Simulation summary

Calculations on a manganese atom occupying a nickel lattice site ($\mathrm{Mn_{Ni}}$) in NiRh$_{2}$MgN (P4/mmm) (1 in 6) with DFT (r2SCAN) yield a DOS near E$_{F}$ (about ±0.4 eV) of 0.634 states/eV per atom, a spin polarisation of the electronic states near the Fermi level of 3.60 %, a total spin moment per cell of 1.856 Bohr magnetons and a maximum site-projected spin moment of 3.196 Bohr magnetons. With GAM, we obtain for In$_{2}$Au (I4/mcm) a DOS near E$_{F}$ (about ±0.4 eV) of 0.394 states/eV per atom. Calculations on an arsenic atom occupying a zinc lattice site ($\mathrm{As_{Zn}}$) (6-fold site) in Zn$_{3}$Zr$_{3}$N (Fd$\bar{3}$m) (1 in 12) with DFT-PBEsol yield a DOS near E$_{F}$ (about ±0.4 eV) of 0.604 states/eV per atom. With HISS, we obtain for Cr substituting for Mn in Mn2Al5 (R-3m) (1 in 8) a DOS near E$_{F}$ (about ±0.4 eV) of 0.265 states/eV per atom. With HISS, we obtain for MnMoV$_{2}$ (Fm$\bar{3}$m) a DOS near E$_{F}$ (about ±0.4 eV) of 0.528 states/eV per atom. With DFT-PBEsol, we obtain for Bi$_{3}$Pd$_{4}$In (Imm2) a DOS near E$_{F}$ (about ±0.4 eV) of 0.503 states/eV per atom, a shear modulus (VRH average) of 24.75 GPa, an E$_{Hill}$ of 68.85 GPa, a maximum zone-centre vibrational frequency of the computational cell of 195.6 cm^-1, a Poisson's ratio ν$_{H}$ in the Hill approximation of 0.391 and a v$_{L}$ (polycrystal) of 3.499 km/s. Calculations on a sulfur atom occupying a phosphorus lattice site ($\mathrm{S_{P}}$) in rock-salt InP (1 in 16) with DFT (LDA) yield a DOS near E$_{F}$ (about ±0.4 eV) of 0.505 states/eV per atom. With DFT (LDA), we obtain for In9GaSn2 (P4/mmm) a DOS near E$_{F}$ (about ±0.4 eV) of 0.490 states/eV per atom. With hybrid DFT (HSE06), we obtain for a germanium atom occupying a silicon lattice site ($\mathrm{Ge_{Si}}$) (3-fold site) in RuCa$_{2}$Si$_{2}$ (C2/m) (1 in 12) a DOS near E$_{F}$ (about ±0.4 eV) of 0.391 states/eV per atom. Calculations on neutral interstitial molybdenum ($\mathrm{Mo_{i}}$) in Mo$_{2}$TiWS$_{8}$ (Pmm2) (24-atom cell) with HSE03 (remark: doubtful: the cells may differ in a second way, such as a distortion that only some of them made, so their differences needn't come from the stated change) yield a DOS near E$_{F}$ (about ±0.4 eV) of 0.212 states/eV per atom. With hybrid DFT (HSE06), we obtain for Mg7Sc (Fm-3m) a DOS near E$_{F}$ (about ±0.4 eV) of 0.606 states/eV per atom. Calculations on Zr substituting for Nb in Ta2NbCN2 (P3m1) (1 in 4) with MS0 yield a DOS near E$_{F}$ (about ±0.4 eV) of 0.426 states/eV per atom. Calculations on a gold atom occupying a palladium lattice site ($\mathrm{Au_{Pd}}$) (site 2 of 5) in ZnPd$_{14}$Sc (P4/mmm) (7.14% Au) with TM yield a DOS near E$_{F}$ (about ±0.4 eV) of 0.981 states/eV per atom. Calculations on NiCuAl3 (R3m) with HISS yield a DOS near E$_{F}$ (about ±0.4 eV) of 0.262 states/eV per atom. With DFT-PBEsol, we obtain for neutral Va_Fr in Fr2RuF6 (P-3m1) (27-site supercell) (remark: doubtful: the cell isn't fully relaxed) a DOS near E$_{F}$ (about ±0.4 eV) of 0.478 states/eV per atom, a spin polarisation of the electronic states near the Fermi level of -99.95 %, a total spin moment per cell of 7 Bohr magnetons and a maximum site-projected spin moment of 1.415 Bohr magnetons. With DFT-PBEsol, we obtain for a zinc atom occupying a platinum lattice site ($\mathrm{Zn_{Pt}}$) in PtV$_{3}$Hf$_{2}$ (R$\bar{3}$m) (1 in 4) a DOS near E$_{F}$ (about ±0.4 eV) of 0.945 states/eV per atom. With rev-vdW-DF2, we obtain for a molybdenum atom occupying a platinum lattice site ($\mathrm{Mo_{Pt}}$) in Al$_{3}$Pt$_{2}$ (P$\bar{3}$m1) (1 in 18) a DOS near E$_{F}$ (about ±0.4 eV) of 0.284 states/eV per atom. With r2SCAN+rVV10, we obtain for the neutral scandium vacancy ($\mathrm{V_{Sc}}$) (site 3 of 4) in Sc$_{8}$N$_{5}$ (R$\bar{3}$m) (52-atom cell) a DOS near E$_{F}$ (about ±0.4 eV) of 0.411 states/eV per atom. Calculations on a neutral hafnium-on-zirconium antisite ($\mathrm{Hf_{Zr}}$) (next to 4 C and 2 N) in ZrHfCN (I$\bar{4}$m2) (32-atom cell) with hybrid DFT (HSE06) yield a DOS near E$_{F}$ (about ±0.4 eV) of 0.199 states/eV per atom. With DFT-PBEsol, we obtain for Mn3Cr5Co (Imm2) a DOS near E$_{F}$ (about ±0.4 eV) of 1.246 states/eV per atom, a spin polarisation of the electronic states near the Fermi level of 1.43 % and a maximum site-projected spin moment of 1.490 Bohr magnetons. Calculations on the neutral tellurium vacancy ($\mathrm{V_{Te}}$) (7-fold site) in Sc$_{7}$Ge$_{2}$Te$_{2}$ (Imm2) (33-atom cell) with HSEsol yield a DOS near E$_{F}$ (about ±0.4 eV) of 0.648 states/eV per atom. With HSE12, we obtain for a lutetium atom occupying an yttrium lattice site ($\mathrm{Lu_{Y}}$) (15-fold site) in Zn$_{2}$AgY$_{5}$ (Fmmm) (1 in 20) a DOS near E$_{F}$ (about ±0.4 eV) of 0.718 states/eV per atom. Calculations on a neutral tungsten-on-rhodium antisite ($\mathrm{W_{Rh}}$) (site 1 of 2) in Rh$_{6}$WMg (P4/mmm) (32-atom cell) with hybrid DFT (HSE06) yield a DOS near E$_{F}$ (about ±0.4 eV) of 0.515 states/eV per atom. With DFT (LDA), we obtain for a tin atom occupying a vanadium lattice site ($\mathrm{Sn_{V}}$) in V$_{2}$NiSe$_{6}$ (C2/m) (1 in 6) a DOS near E$_{F}$ (about ±0.4 eV) of 0.462 states/eV per atom. With r2SCAN+rVV10, we obtain for Cr3Si-type PtV$_{3}$ a DOS near E$_{F}$ (about ±0.4 eV) of 1.140 states/eV per atom. Calculations on Hf2Ge (I4/mcm) with r2SCAN+SOC yield a DOS near E$_{F}$ (about ±0.4 eV) of 0.389 states/eV per atom. With rMS-RPBEl, we obtain for Ga$_{4}$Pt$_{3}$IrLa$_{2}$ (C222) a DOS near E$_{F}$ (about ±0.4 eV) of 0.553 states/eV per atom. With DFT-PBEsol, we obtain for a neutral Ti vacancy (site 1 of 2) in Ti4GaC2S (P-6m2) (32-atom cell) a DOS near E$_{F}$ (about ±0.4 eV) of 0.375 states/eV per atom. Calculations on Sn$_{7}$GeSi$_{6}$ (R3m) with AM05 yield a DOS near E$_{F}$ (about ±0.4 eV) of 0.163 states/eV per atom. With hybrid DFT (HSE06), we obtain for neutral interstitial strontium ($\mathrm{Sr_{i}}$) in Al$_{2}$PtSrSi (I4mm) (25-atom cell) a DOS near E$_{F}$ (about ±0.4 eV) of 0.261 states/eV per atom. Calculations on an iron atom occupying a cobalt lattice site ($\mathrm{Fe_{Co}}$) in Al$_{3}$Co$_{2}$Si (Fd$\bar{3}$m) (1 in 8) with HISS yield a DOS near E$_{F}$ (about ±0.4 eV) of 0.177 states/eV per atom. Calculations on a niobium atom occupying a zirconium lattice site ($\mathrm{Nb_{Zr}}$) (16-fold site) in GaCoZr$_{2}$ (P2$_{1}$/m) (1 in 16) with rMS-RPBEl yield a DOS near E$_{F}$ (about ±0.4 eV) of 0.829 states/eV per atom.